Q: What does PBEsol+DMFT give for cubic niobium(IV) carbide?
A: The largest lasting moment of a d shell in the paramagnet is 0.060 μB, the largest instantaneous moment of a d shell is 1.654 μB and the mass enhancement of the quasiparticles is 1.058.

Q: What does PBEsol+DMFT give for Co<sub>3</sub>Ir<sub>5</sub> (space group Cmmm)?
A: The largest lasting moment of a d shell in the paramagnet is 0.695 μB and the largest instantaneous moment of a d shell is 1.620 μB.

Task: estimate the PBEsol+DMFT result for Ti at the Zr position (TiZr) (site 1 of 2) in ordered ZrIn<sub>0.5</sub>Al<sub>0.5</sub> (space group I-4m2) (1/18 substitution).
Answer: largest lasting moment of a d shell in the paramagnet 0.192 μB and largest instantaneous moment of a d shell 1.654 μB

Task: estimate the PBEsol+DMFT result for Co at the Cu position (CoCu) in wurtzstannite CZGS (25% Co doping).
Answer: largest lasting moment of a d shell in the paramagnet 1.895 μB and largest instantaneous moment of a d shell 1.970 μB

Q: What does PBEsol+DMFT give for YMnGeO5 (space group P-1)?
A: The largest lasting moment of a d shell in the paramagnet is 3.903 μB and the largest instantaneous moment of a d shell is 3.979 μB.

Task: estimate the PBEsol+DMFT result for NiPtTa<sub>4</sub> (space group I422).
Answer: largest lasting moment of a d shell in the paramagnet 0.036 μB, largest instantaneous moment of a d shell 1.078 μB and mass enhancement of the quasiparticles 1.028

Q: What does PBEsol+DMFT give for CoMnPt<sub>6</sub> (space group P4/mmm) (remark: not the ground state)?
A: The largest lasting moment of a d shell in the paramagnet is 4.003 μB and the largest instantaneous moment of a d shell is 4.107 μB.

Q: What does PBEsol+DMFT give for CuS<sub>4</sub>TiZr (space group Imma)?
A: The largest lasting moment of a d shell in the paramagnet is 0.349 μB and the largest instantaneous moment of a d shell is 1.524 μB.